Simulation summary

## Rh₃CoCu₆Al₂ (space group Cm)
r²SCAN results
calculated Eg: 0.0 eV

## TaPdAg (space group I4mm)
HSE06 results
formation energy from the elements: 0.0 eV/atom

## Pb₂SnHgTe₄ (space group P2/m)
MS1 results
D(E) averaged from about 0.2 eV below to about 0.2 eV above EF: 0.269 states/eV per atom

## NaLiSc2S4 (space group P3m1), -4.5% biaxial strain in the (0001) plane
PBEsol results
directionally averaged hole effective mass (harmonic mean): 0.447 m₀
E(ε) − E(0): 38.05 meV per atom
average in-plane stress (tensile positive): -7.650 GPa

## SnC (space group P4̄m2)
r²SCAN results
V/N: 18 Å³/atom

## ZnSnCl₆ (space group P3)
HSE06 results
calculated Eg: 2.7 eV

## C6H10Cl4N4Ni (space group P-1)
r²SCAN+D3(BJ) results
calculated minimum vertical band gap: 1.300 eV

## TaW₃ (space group Immm), (100)-plane biaxial strain: +1.5%
r²SCAN results
D(E) averaged from about 0.2 eV below to about 0.2 eV above EF: 0.373 states/eV per atom
mean carrier speed at the Fermi energy: 7.504 10⁵ m/s
E(ε) − E(0): 11.97 meV per atom
average in-plane stress (tensile positive): 7.648 GPa

## Sr₂La₂CuW₂O₁₂ (space group R3̄m)
r²SCAN results
net magnetic moment μ: 0.1 μB/atom

## TlLi₂BiCl₆ (space group R3̄)
HSE06 results
V/N: 30 Å³/atom

## Ga₄P₃N (space group Pm3̄m)
PET-OMat-S (machine-learned potential) results
V/N: 15 Å³/atom

## La₃Ru₂Zn₄ (space group C2/m)
PET-OMat-S (machine-learned potential) results
formation energy from the elements: -0.3 eV/atom